[PBEsol] Rh3Ir, slab model of the (111) surface, ~11 Å thick: length of lattice vector a = 5.362 angstrom, mean distance to the closest neighbouring atom = 2.649 angstrom, out-of-plane distance between the outermost atoms = 8.685 angstrom
[r2SCAN] Al2In2BAs5 (space group R3m), germanium-on-indium substitution (Ge_In) (site 2 of 2), 1 out of 8: length of lattice vector a = 4.023 angstrom, lattice parameter c = 49.56 angstrom, avg. dopant–NN distance (4 neighbors) = 2.460 angstrom, relative variation of the volume per atom = -0.676 %
[r2SCAN] SnPdAg2 (space group P-6m2), indium-on-palladium substitution (In_Pd), 1 out of 9: length of lattice vector a = 3.043 angstrom, lattice parameter c = 9.449 angstrom, avg. dopant–NN distance (12 neighbors) = 2.938 angstrom, relative variation of the volume per atom = 0.867 %
[r²SCAN+D3(BJ)] ordered Hf0.5Ti0.5S1.25Se0.75 (space group P3m1), lutetium-on-hafnium substitution (Lu_Hf) (site 1 of 2), 1 out of 8: length of lattice vector a = 3.579 angstrom, lattice parameter c = 23.56 angstrom, avg. dopant–NN distance (6 neighbors) = 2.651 angstrom, relative variation of the volume per atom = -0.031 %
[r2SCAN] Hg6BeTe7 (space group R3): length of lattice vector a = 12.02 angstrom, lattice parameter c = 11.16 angstrom
[r²SCAN+D3(BJ)] 1T-platinum disulfide, silicon-on-sulfur substitution (Si_S), 1 out of 18: length of lattice vector a = 3.564 angstrom, avg. dopant–NN distance (3 neighbors) = 2.363 angstrom
[r2SCAN] Au4Ba3 (space group R-3): length of lattice vector a = 15.03 angstrom, lattice parameter c = 6.594 angstrom
[r2SCAN] Al4MgLi3 (space group P-4m2): length of lattice vector a = 4.504 angstrom, lattice parameter c = 6.582 angstrom
[r2SCAN] Pt2RbSe3 (space group R-3m): length of lattice vector a = 7.430 angstrom, lattice parameter c = 20.45 angstrom
[r2SCAN] MoYB4 (space group Pbam), indium-on-boron substitution (In_B) (site 3 of 4), 1 out of 32: length of lattice vector a = 6.121 angstrom, b = 11.80 angstrom, lattice parameter c = 3.646 angstrom, avg. dopant–NN distance (3 neighbors) = 2.135 angstrom, relative variation of the volume per atom = 3.693 %
[PBEsol] NiPdGe (space group P4/nmm), gold-on-germanium substitution (Au_Ge), 1 out of 8: length of lattice vector a = 3.575 angstrom, lattice parameter c = 6.336 angstrom, avg. dopant–NN distance (9 neighbors) = 2.631 angstrom, relative variation of the volume per atom = 1.552 %
[r2SCAN] AgKSiF6 (space group P312): length of lattice vector a = 5.735 angstrom
[r2SCAN] Hf3Zr2CN4 (space group C2/m): length of lattice vector a = 5.610 angstrom, b = 3.237 angstrom, lattice parameter c = 13.34 angstrom
[HSE06] MoSc3O6 (space group R-3), hafnium-on-scandium substitution (Hf_Sc), 1 out of 12: length of lattice vector a = 8.962 angstrom, lattice parameter c = 10.36 angstrom, avg. dopant–NN distance (6 neighbors) = 2.129 angstrom, relative variation of the volume per atom = 0.268 %
[r2SCAN] Ga2Cu4MnTi (space group P4/mmm), silver-on-titanium substitution (Ag_Ti), 1 out of 4: length of lattice vector a = 4.235 angstrom, lattice parameter c = 5.902 angstrom, avg. dopant–NN distance (14 neighbors) = 2.784 angstrom, relative variation of the volume per atom = 0.708 %
[r2SCAN] Sn4GeSi7 (space group P1): length of lattice vector a = 4.103 angstrom, b = 8.267 angstrom, lattice parameter c = 9.243 angstrom
[r2SCAN] Y5S7 (space group C2/m), bromine-on-sulfur substitution (Br_S) (site 2 of 4), 1 out of 21: length of lattice vector a = 12.92 angstrom, b = 3.802 angstrom, lattice parameter c = 11.62 angstrom, avg. dopant–NN distance (4 neighbors) = 2.932 angstrom, relative variation of the volume per atom = 0.654 %
[r2SCAN] GaCa5Ge2 (space group I4/mcm), indium-on-germanium substitution (In_Ge), 1 out of 8: length of lattice vector a = 7.816 angstrom, lattice parameter c = 14.96 angstrom, average nearest-neighbor distance at the doped site = 2.646 angstrom, relative variation of the volume per atom = 1.587 %
[r2SCAN] CuPd3Y4 (space group Pmm2), lanthanum-on-yttrium substitution (La_Y) (next to 7 Pd), 1 out of 16: length of lattice vector a = 3.775 angstrom, b = 4.532 angstrom, lattice parameter c = 10.47 angstrom, avg. dopant–NN distance (7 neighbors) = 3.047 angstrom, relative variation of the volume per atom = 0.892 %
[r2SCAN] Mo2LaSi2C (space group P4/mmm): length of lattice vector a = 4.239 angstrom, lattice parameter c = 5.477 angstrom, density = 6.734 g/cm3, mean distance to the closest neighbouring atom = 2.336 angstrom, average nearest-neighbor distance around La (CN = 2) = 2.738 angstrom
[r2SCAN] titanium monosulfide (TiS) (space group P63/mmc), tin-on-titanium substitution (Sn_Ti), 1 out of 18: length of lattice vector a = 3.319 angstrom, lattice parameter c = 6.448 angstrom, avg. dopant–NN distance (6 neighbors) = 2.650 angstrom, relative variation of the volume per atom = 3.765 %
[PBEsol] AuMn2CrN (space group P2), antimony-on-gold substitution (Sb_Au), 1 out of 6 (remark: doubtful): length of lattice vector a = 3.884 angstrom, b = 3.849 angstrom, lattice parameter c = 3.892 angstrom, avg. dopant–NN distance (12 neighbors) = 2.743 angstrom, relative variation of the volume per atom = -0.707 %
[r2SCAN] Sn6SiO8 (space group F-43m), substitutional Re impurity at the Sn site, 8.33% Re doping: length of lattice vector a = 10.26 angstrom, avg. dopant–NN distance (2 neighbors) = 1.913 angstrom, relative variation of the volume per atom = -2.903 %
[r2SCAN] Mg3Pt2Sn2 (space group P63/mmc): length of lattice vector a = 4.479 angstrom, lattice parameter c = 16.17 angstrom